* MgO2 in Pa-3, N on O's site: the study of a defect (r2SCAN, along one configuration coordinate) defect Huang-Rhys factor S 31.2, room-temperature spectral width of the acceptor emission 0.968 eV
* LaV3O9 in #11, nitrogen atom occupying an oxygen lattice site: the study of a defect (r2SCAN, along one configuration coordinate) defect Huang-Rhys factor S 13.3, room-temperature spectral width of the acceptor emission 0.635 eV
* Cu2Ga2Te3S in #5, nickel atom occupying a copper lattice site: the study of a defect (r2SCAN+rVV10, along one configuration coordinate) defect Huang-Rhys factor S 6.2, room-temperature spectral width of the acceptor emission 0.20 eV
* RbYTe2 in #166, antimony atom occupying a tellurium lattice site: r2SCAN+rVV10 defect Huang-Rhys factor S 18.2, room-temperature spectral width of the acceptor emission 0.31 eV
* 24R-SiC in R3m, B on C's site: the study of a defect (r2SCAN, along one configuration coordinate) defect Huang-Rhys factor S 3.7, room-temperature spectral width of the acceptor emission 0.43 eV
* Sr4Bi2O in #107, lead atom occupying a bismuth lattice site: the study of a defect (r2SCAN+rVV10, along one configuration coordinate) defect Huang-Rhys factor S 10.9, room-temperature spectral width of the acceptor emission 0.27 eV
* SrHgSiSe4 in #40, arsenic atom occupying a selenium lattice site: the study of a defect (r2SCAN+rVV10, along one configuration coordinate) defect Huang-Rhys factor S 18.3, room-temperature spectral width of the acceptor emission 0.36 eV
* Al2CS in I-42d, Be on Al's site: the study of a defect (r2SCAN, along one configuration coordinate) defect Huang-Rhys factor S 8.3, room-temperature spectral width of the acceptor emission 0.46 eV
* InAl3P4 in #215, silicon atom occupying a phosphorus lattice site: the study of a defect (r2SCAN, along one configuration coordinate) defect Huang-Rhys factor S 6.7, room-temperature spectral width of the acceptor emission 0.29 eV
* beta-lead monoxide in #57, thallium atom occupying a lead lattice site: the study of a defect (r2SCAN+rVV10, along one configuration coordinate) defect Huang-Rhys factor S 21.0, room-temperature spectral width of the acceptor emission 0.525 eV
* Y4Al4O11 in #1, magnesium atom occupying an aluminum lattice site: the study of a defect (r2SCAN, along one configuration coordinate) defect Huang-Rhys factor S 15.1, room-temperature spectral width of the acceptor emission 0.61 eV